vdW-DF2 run on rock-salt argentous fluoride (Fm-3m, cubic) finished: frequency of the q = 0 transverse optical mode = 158 cm^-1 [observed: zone-centre TO phonon 5.1 THz (NaCl structure)]
rev-vdW-DF2 run on B1 rubidium chloride finished: frequency of the q = 0 transverse optical mode = 121 cm^-1 [observed: zone-centre TO phonon 119 cm⁻¹ (far-infrared spectroscopy)]
rev-vdW-DF2 run on CsCl-type thallium monoiodide (Pm-3m, cubic) finished: frequency of the q = 0 transverse optical mode = 33.5 cm^-1 [observed: zone-centre TO phonon 52 cm⁻¹ (CsCl type)]
rev-vdW-DF2 run on B1 potassium iodide finished: frequency of the q = 0 transverse optical mode = 105 cm^-1 [observed: zone-centre TO phonon 101 cm⁻¹ (rock-salt, single crystal, from assignment of second-order Raman spectra)]